Computed values

According to PBEsol, the (010) surface of TiTaSi4 (Amm2) (3.5 Å film) has a work function of 4.70 eV. According to r2SCAN, the (100) facet of ruthenium diboride (RuB2) (Pmmn, #59) (5.7 Å thick layer) has a work function of 5.07 eV. At the PBEsol level, the (100) facet of scandium vanadium boride (ScVB2) (Pmn2_1, #31) (6.1 Å thick layer) shows a work function of 3.68 eV. According to PBEsol, a (001)-oriented film of manganous oxide (MnO) (about 11 Å thick, with cobalt in place of the outermost manganese) has a work function of 3.84 eV. According to PBEsol, the (100) facet of tin lead germanide (SnPbGe2) (Pmn2_1, #31) (6.6 Å thick layer) has a work function of 4.69 eV. At the PBE+D3(BJ) level, a freestanding sheet of Y2C2IBr (Cm, #8) (N = 2 layers) (remark: doubtful) shows a work function of 4.33 eV. At the PBE level, the (100) facet of TaNiAl2 intermetallic (I-4m2, #119) (3.8 Å thick layer) shows a work function of 4.01 eV. At the PBE level, the (10-10) facet of Mn3Ir intermetallic (P6_3/mmc, #194) (4.5 Å thick layer) (remark: doubtful) shows a work function of 4.96 eV. According to LDA, the (110) facet of L10 NiPt (P4/mmm, #123) (7.7 Å thick layer) has a work function of 5.33 eV. According to PBEsol, a (110)-oriented film of Fe3Ga intermetallic (around 8 Å in thickness) has a work function of 4.81 eV. At the PBEsol level, the (10-10) surface of TiMoN2 (P-3m1) (7.4 Å film) shows a work function of 4.32 eV. At the PBE level, the (010) facet of Ge2BiSbTe5 (Cm, #8) (9.2 Å thick layer) shows a work function of 4.62 eV. According to LDA, the (100) facet of FeB-type hafnium monosilicide (Pnma, #62) (10.3 Å thick layer) has a work function of 3.12 eV. At the PBEsol level, the (001) facet of face-centered cubic aluminium (8.0 Å thick layer) shows a work function of 4.10 eV. In the lab, it shows a work function of 4.41 eV (fcc, (001) face). At the r2SCAN level, the (111) surface of Nb (Im-3m) (6.6 Å film) shows a work function of 3.60 eV. As measured, the (111) surface of Nb (Im-3m) has a work function of 4.36 eV (bcc, single crystal, (111) face). According to PBE, the (001) facet of MnFe2 intermetallic (Fmmm, #69) (6.0 Å thick layer) has a work function of 4.81 eV. According to r2SCAN, the (110) facet of HfBiZn intermetallic (P4/mmm, #123) (6.8 Å thick layer) (remark: doubtful: the cells may differ in a second way, such as a distortion that only some of them made, so their differences needn't come from the stated change) has a work function of 4.45 eV. At the MS2 level, a (111) film of Pd (about 11 Å thick, with Au for the outermost Pd) shows a work function of 5.29 eV. At the PBEsol level, a (0001)-oriented film of metallic silver (Ag) (around 7 Å in thickness) shows a work function of 4.57 eV. According to PBE, the (100) facet of tetragonal germanium monoarsenide (13.1 Å thick layer) has a work function of 4.78 eV. According to PW91, the (0001) facet of hcp copper (12.6 Å thick layer) has a work function of 4.42 eV. Experimentally, Cu (Fm-3m) has a work function of 4.59 eV. According to r2SCAN, the (11-20) facet of titanium niobium aluminum carbide (TiNbAlC) (P-6m2, #187) (7.7 Å thick layer) has a work function of 3.41 eV. According to PBEsol, the (10-10) surface of L11 NiCu (R-3m) (5.7 Å film) has a work function of 4.85 eV. According to PBE+D3(BJ), a freestanding sheet of niobium tungsten molybdenum sulfide (NbWMo2S8) (Cm, #8) (N = 2 layers) has a work function of 5.87 eV.